Computed values

DFT-PBEsol predicts that the band of the torsion of OH bonded to Si (one mode per cell) at the reacting site after the step O-Si(SiCl3)Cl2* + H2O → O-Si(SiCl3)Cl(OH)* + HCl (earlier: Si2Cl6 binds at O-H and loses Cl as HCl; SiCl3 = trichlorosilyl) on amorphous InGaZnO₄ with 6.9 OH/nm² (1.2 nm² surface cell) (remark: not checked against measurements; one small patch, and a learned potential made the glass; another conformer than in r2SCAN+rVV10; the product may have lower forms; rough, from few k-points) has a sum of the two in-plane components of the infrared intensity per cell of 140 km/mol.